MnSi$_{2}$ (manganese disilicide) (P4/mmm, No. 123) was studied in r2SCAN+SOC, where its density of states within about 0.2 eV of the Fermi level equals 0.475 states/eV per atom, its largest spin moment on one atom equals 0.785 μB and its largest orbital moment on one atom, in size equals 0.004 μB.

TaNb2C (P63/mmc) was studied in OFR2, where its density of states within about 0.2 eV of the Fermi level equals 0.974 states/eV per atom.

V3Cu (Cmmm) (on the lattice of V3Pd) was studied in HSE06, where its density of states within about 0.2 eV of the Fermi level equals 0.757 states/eV per atom and its mean Fermi velocity equals 3.525 10⁵ m/s.

Within r²SCAN, MgPt$_{2}$ (P$\bar{6}$2m, No. 189) is found to have a density of states within about 0.2 eV of the Fermi level of 0.429 states/eV per atom, a Drude plasma energy (mean over directions) of 5.547 eV, a Drude plasma energy (in the basal plane) of 5.908 eV, a Drude plasma energy (along c) of 4.744 eV, a resistivity times mean free path, ρλ (mean over directions) of 10.81 10⁻¹⁶ Ω m² and a resistivity times mean free path, ρλ (in the basal plane) of 9.692 10⁻¹⁶ Ω m².

Mn2CoGa (F-43m) (+2.4% biaxial strain in the (001) plane) was studied in GGA-PBEsol (remark: doubtful), where its density of states within about 0.2 eV of the Fermi level equals 0.320 states/eV per atom, its mean Fermi velocity equals 1.702 10⁵ m/s, its spin polarisation near the Fermi level equals 71.79 %, its largest spin moment on one atom equals 2.673 μB, its energy relative to the unstrained cell equals 9.382 meV/atom and its mean in-plane stress, positive in tension equals 5.522 GPa.

Ba$_{2}$PdRh (R3m, No. 160) (uniaxial [1$\bar{1}$00] strain of +1.5%) was studied in GGA-PBEsol, where its density of states within about 0.2 eV of the Fermi level equals 0.701 states/eV per atom, its mean Fermi velocity equals 2.568 10⁵ m/s, its energy relative to the unstrained cell equals 1.191 meV/atom and its uniaxial stress, positive in tension equals 0.688 GPa.

Within GGA-PBEsol, B$_{2}$Ga (P6/mmm, No. 191) (at the lattice parameters of AlB$_{2}$) is found to have a density of states within about 0.2 eV of the Fermi level of 0.137 states/eV per atom.

Hf$_{3}$N$_{4}$Sc$_{2}$ (P$\bar{3}$m1, No. 164) was studied in WC, where its density of states within about 0.2 eV of the Fermi level equals 0.314 states/eV per atom.

Within r²SCAN, ordered Ti$_{0.25}$Hf$_{0.25}$Zr$_{0.5}$ (P4/mmm, No. 123) (at the lattice parameters of ScHfZr$_{2}$) is found to have a density of states within about 0.2 eV of the Fermi level of 1.632 states/eV per atom, a mean Fermi velocity of 3.435 10⁵ m/s, a Drude plasma energy (mean over directions) of 5.250 eV, a Drude plasma energy (in the basal plane) of 5.311 eV, a Drude plasma energy (along c) of 5.124 eV and a resistivity times mean free path, ρλ (mean over directions) of 7.170 10⁻¹⁶ Ω m².

HfNbRuZn (I4/mmm, No. 139) (sheared by +3.38% between the [001] and [110] axes) was studied in r²SCAN, where its density of states within about 0.2 eV of the Fermi level equals 0.679 states/eV per atom, its energy relative to the unstrained cell equals 3.609 meV/atom and its shear stress equals 2.165 GPa.

Within PBEsol+SOC, CoIn (Pm$\bar{3}$m, No. 221) (at the lattice parameters of RhIn) is found to have a density of states within about 0.2 eV of the Fermi level of 0.927 states/eV per atom, a largest spin moment on one atom of 0.612 μB and a largest orbital moment on one atom, in size of 0.039 μB.

GaNiZn (P4$_{2}$/mmc, No. 131) was studied in AM05, where its density of states within about 0.2 eV of the Fermi level equals 0.377 states/eV per atom.

Within GGA-PBEsol, Mo6PtCu (Pm-3) is found to have a density of states within about 0.2 eV of the Fermi level of 0.828 states/eV per atom, a shear modulus (Hill average) of 110.1 GPa, a Young's modulus (Hill average) of 291.4 GPa, an elastic constant C11 of 507.7 GPa, an elastic constant C12 of 158.0 GPa and an elastic constant C44 of 80.07 GPa.

Within BEEF-vdW, RuSn$_{2}$ (I4/mcm, No. 140) (+2% equibiaxial strain in (110)) is found to have a density of states within about 0.2 eV of the Fermi level of 0.693 states/eV per atom, an energy relative to the unstrained cell of 9.391 meV/atom and a mean in-plane stress, positive in tension of 3.588 GPa.

MnMo$_{2}$Ti$_{3}$ (R$\bar{3}$m, No. 166) was studied in r²SCAN, where its density of states within about 0.2 eV of the Fermi level equals 0.938 states/eV per atom.

AuCaSb (P6$_{3}$mc, No. 186) (uniaxial [1$\bar{1}$00] strain of -2.4%) was studied in GAM (remark: doubtful: this method may have relaxed the cell to another structure than the given one), where its density of states within about 0.2 eV of the Fermi level equals 0.106 states/eV per atom, its energy relative to the unstrained cell equals 2.900 meV/atom and its uniaxial stress, positive in tension equals -1.465 GPa.

C$_{4}$Hf$_{3}$Mg (Pm$\bar{3}$m, No. 221) was studied in r²SCAN, where its density of states within about 0.2 eV of the Fermi level equals 0.582 states/eV per atom.

Within GGA-PBEsol, Ge$_{2}$NY$_{4}$ (I4/mmm, No. 139) is found to have a density of states within about 0.2 eV of the Fermi level of 0.717 states/eV per atom, a shear modulus (Hill average) of 49.73 GPa, a Young's modulus (Hill average) of 125.7 GPa, an elastic constant C11 of 191.0 GPa, an elastic constant C12 of 28.13 GPa and an elastic constant C13 of 50.13 GPa.

CdO$_{2}$Te$_{3}$Zn$_{4}$ (R3m, No. 160) was studied in r²SCAN, where its density of states within about 0.2 eV of the Fermi level equals 0.098 states/eV per atom.

Within GGA-PBEsol, Co$_{2}$Ge$_{2}$Ni (R3m, No. 160) (+1.6% strain along the [11$\bar{2}$0] axis, no transverse cell relaxation) is found to have a density of states within about 0.2 eV of the Fermi level of 0.519 states/eV per atom, an energy relative to the unstrained cell of 3.175 meV/atom and a uniaxial stress, positive in tension of 5.239 GPa.

MoSi2-type AlAu$_{2}$ was studied in OFR2, where its density of states within about 0.2 eV of the Fermi level equals 0.237 states/eV per atom and its mean Fermi velocity equals 11.62 10⁵ m/s.

Within N12, AlB2-type vanadium diboride (P6/mmm, No. 191) (uniaxial [0001] strain of -1.5%) is found to have a density of states within about 0.2 eV of the Fermi level of 0.409 states/eV per atom, a mean Fermi velocity of 4.705 10⁵ m/s, an energy relative to the unstrained cell of 2.869 meV/atom and a uniaxial stress, positive in tension of -7.855 GPa.

Al$_{2}$Mo$_{3}$Si$_{4}$ (C2, No. 5) was studied in vdW-DF3-opt1, where its density of states within about 0.2 eV of the Fermi level equals 0.497 states/eV per atom.

Within HSE06, ordered Zn$_{0.5}$Mg$_{0.5}$ (R$\bar{3}$m, No. 166) is found to have a density of states within about 0.2 eV of the Fermi level of 0.344 states/eV per atom.

MgAuZn2Se4 (I-42m) (-1.2% biaxial strain in the (001) plane) was studied in GGA-PBEsol, where its density of states within about 0.2 eV of the Fermi level equals 0.540 states/eV per atom, its energy relative to the unstrained cell equals 0.872 meV/atom and its mean in-plane stress, positive in tension equals -0.565 GPa.

Within GGA-PBEsol, Cu$_{3}$Pt (Pm$\bar{3}$m, No. 221) is found to have a density of states within about 0.2 eV of the Fermi level of 0.497 states/eV per atom, a mean Fermi velocity of 5.492 10⁵ m/s, a Drude plasma energy (mean over directions) of 6.623 eV and a resistivity times mean free path, ρλ (mean over directions) of 8.526 10⁻¹⁶ Ω m².

As$_{3}$Sc$_{4}$Se (Cmmm, No. 65) was studied in HSE06, where its density of states within about 0.2 eV of the Fermi level equals 0.212 states/eV per atom.

CaGa$_{3}$Mg (I$\bar{4}$m2, No. 119) was studied in AM05, where its density of states within about 0.2 eV of the Fermi level equals 0.242 states/eV per atom.

As$_{2}$BaHf (P6$_{3}$/mmc, No. 194) was studied in WC, where its density of states within about 0.2 eV of the Fermi level equals 0.198 states/eV per atom.

Within rMS-RPBEl, Ca2Au (Cmce) (-0.5% uniaxial strain along [100]) is found to have a density of states within about 0.2 eV of the Fermi level of 0.762 states/eV per atom.

NbV$_{4}$Zr (F$\bar{4}$3m, No. 216) was studied in GGA-PBEsol, where its density of states within about 0.2 eV of the Fermi level equals 1.685 states/eV per atom, its shear modulus (Hill average) equals 16.02 GPa, its Young's modulus (Hill average) equals 46.63 GPa, its elastic constant C11 equals 196.2 GPa, its elastic constant C12 equals 163.4 GPa and its elastic constant C44 equals 15.75 GPa.

Within GGA-PBEsol, SnTi$_{2}$ (I4/mmm, No. 139) (sheared by +2.4% between the [001] and [100] axes) is found to have a density of states within about 0.2 eV of the Fermi level of 1.065 states/eV per atom, a mean Fermi velocity of 1.903 10⁵ m/s, an energy relative to the unstrained cell of 3.085 meV/atom and a shear stress of 2.315 GPa.